We ran r2SCAN+rVV10 with HSE06 band edges on the P4/mmm Ca$_{3}$BN$_{3}$(110)/P4/nmm LaCuOSe(101) heterojunction and found that its valence-band offset (Ca$_{3}$BN$_{3}$ minus LaCuOSe) is 0.333 eV and its conduction-band offset (Ca$_{3}$BN$_{3}$ minus LaCuOSe) is -1.00 eV. We ran r2SCAN+rVV10 with HSE06 band edges on the C2/m MnPS$_{3}$(001)/P$\bar{3}$m1 Ba$_{5}$Nb$_{4}$O$_{15}$(0001) heterojunction and found that its valence-band offset (MnPS$_{3}$ minus Ba$_{5}$Nb$_{4}$O$_{15}$) is -0.424 eV and its conduction-band offset (MnPS$_{3}$ minus Ba$_{5}$Nb$_{4}$O$_{15}$) is -1.54 eV.